formula & space group & system & experimental value & functional & remark & result \\
\hline
niobium vanadium nitride NbV$_2$N & C2/m, #12 & - & - & LDA & - & calculated band gap 0.00 eV \\
intermetallic Hf$_2$ZrPd$_3$Zn$_6$ & Imm2, #44 & - & - & PET-MAD-S 1.6 (machine-learned potential) & - & shear modulus (Hill average) 27.08 GPa; Young's modulus (Hill average) 75.87 GPa; Poisson's ratio (Hill average) 0.401; longitudinal speed of sound in a polycrystal 4.018 km/s; transverse speed of sound in a polycrystal 1.633 km/s; elastic Debye temperature 219.3 K \\
Al2 Ba1 O7 Sb2 & R32, #155 & -1.2% uniaxial strain along [11-20] & - & AM05 & - & calculated band gap 3.40 eV \\
intermetallic TiPtNiZn & I$\bar{4}$m2, #119 & -0.75% uniaxial strain along [100] & - & r2SCAN & - & mean Fermi velocity 1.877 10⁵ m/s; energy relative to the unstrained cell 0.159 meV/atom; uniaxial stress, positive in tension -0.537 GPa \\
intermetallic Mo$_2$IrRh & P4/mmm, #123 & - & - & AM05 & - & volume 14.3 Å³ per atom \\
ordered Al$_{0.5}$In$_{0.5}$N & P$\bar{4}$m2, #115 & +1% uniaxial strain along [100] & Al0.5In0.5N (alloy, wurtzite, P63mc): optical gap = 2.56 eV (film, sputtered on sapphire, degenerate n-type 10^20-10^21 cm-3, Burstein-Moss shifted) & r2SCANh & - & calculated smallest direct gap 2.152 eV \\
tantalum hafnium vanadium nitride Ta$_2$HfVN$_4$ & P4mm, #99 & - & - & r2SCAN & - & formation energy -1.24 eV per atom \\
ordered Sn$_{0.5}$Ge$_{0.5}$ & P6$_3$mc, #186 & +1% uniaxial strain along [0001] & - & PBEsol & - & density of states within about 0.2 eV of the Fermi level 0.045 states/eV per atom; energy relative to the unstrained cell 0.930 meV/atom; uniaxial stress, positive in tension 1.049 GPa \\
Pt1 S1 Sn1 Te3 & P3m1, #156 & +1% uniaxial strain along [11-20] & - & r2SCAN+rVV10 & - & calculated band gap 0.00 eV \\
F2 Se1 Sr2 & I4/mmm, #139 & - & - & HSE06 & - & calculated smallest direct gap 4.249 eV; hole mass (harmonic mean over directions) 0.819 m_e \\
intermetallic CaSn$_2$ & P$\bar{3}$m1, #164 & +4.5% uniaxial strain along [11-20] & - & PET-OMat-S (machine-learned potential) & without LO-TO splitting & highest zone-center phonon frequency 148 cm⁻¹ \\
intermetallic Mg$_2$YIr$_2$ & I4/mmm, #139 & - & - & PBEsol & - & elastic constant C33 192.1 GPa; elastic constant C44 4.84 GPa; Poisson's ratio (Hill average) 0.419 \\
indium gallium aluminum phosphide InGa$_3$Al$_2$P$_6$ & P3m1, #156 & - & - & r2SCAN & - & hole mass (harmonic mean over directions) 0.375 m_e \\
ZrWSn2Se8 & C2/m & - & - & PBEsol & - & bulk modulus 30 GPa \\
copper magnesium aluminum sulfide CuMg$_2$AlS$_4$ & I$\bar{4}$2m, #121 & - & - & r2SCAN & - & volume 20.5 Å³ per atom \\
intermetallic LaZnGa & P4/nmm, #129 & - & - & HSE06 & - & formation energy -0.50 eV per atom \\